Calculated properties

reaction of Nb(CH3)3Cl2 with HI to form Nb(CH3)3ClI and HCl in the gas phase | transition-state theory with Eckart tunneling on ωB97M-V//ωB97X-D3(BJ) (remark: this method missed its lab check on rates) | log10 of the fraction of collisions leading to reaction at 100 °C (high-pressure limit) -12.9 | log10 of the fraction of collisions leading to reaction at 200 °C (high-pressure limit) -11.0 | log10 of the fraction of collisions leading to reaction at 300 °C (high-pressure limit) -9.8 | log10 of the fraction of collisions leading to reaction at 400 °C (high-pressure limit) -8.8